DFT results

Task: estimate the PET-OMat-S (machine-learned potential) result for Cd2 Hg1 S2 Se1 (Imm2).
Answer: B_0 49 GPa

Task: estimate the MACE-MPA-0 (machine-learned potential) result for Al1 Ga1 In2 O6 (R3).
Answer: B_0 168 GPa

Q: What does PET-OMAD-S (machine-learned potential) give for Ga2 Li1 Pt1 (Fm-3m)?
A: The B_0 is 111 GPa.

Task: estimate the PET-OMat-S (machine-learned potential) result for As1 Na1 Se2 (R-3m).
Answer: B_0 40 GPa

Q: What does r2SCAN give for B2 LiHg?
A: The B_0 is 36 GPa.

Q: What does SevenNet-l3i5 (machine-learned potential) give for Mg4N (Pm-3m)?
A: The B_0 is 67 GPa.

Q: What does PBEsol give for Ga1 N4 Sc2 Y1 (I4/mmm)?
A: The B_0 is 195 GPa.

Task: estimate the EAM (force field) result for Fe2 Pd1 Pt1 (P3m1).
Answer: B_0 168 GPa